Computed values

At the RPBE level, the (11-21) surface of ZrNiGa (space group P-62m) shows an adsorption energy of C by RPBE of 1.73 eV.
At the RPBE level, the (112) surface of Pd2Pt2In (space group C2/m) shows an adsorption energy of C by RPBE of 2.12 eV.
At the RPBE level, the (110) surface plane of Ni3B (trinickel boride) (space group No. 82) shows an adsorption energy of C by RPBE of 2.25 eV, an adsorption energy of O by RPBE of -0.11 eV and an adsorption energy of C less that of O by RPBE of 2.36 eV.
At the RPBE level, the (011) surface of Tb3Cu4Sn4 (space group Immm) shows an adsorption energy of C by RPBE of 3.23 eV.
At the RPBE level, the (112) InPPt5 surface (space group No. 123) shows an adsorption energy of C by RPBE of 2.29 eV.